DFT results

Crystal, Case, Functional, Remark, "Minimum segregation energy over all sites, relative to the most stable bulk Mo site (negative if bound) [eV]"
bcc-Mo Σ11[1-10](113) STGB with Mg impurities, 1.01 solute atoms per nm², r2SCAN, this method missed its lab check, -1.16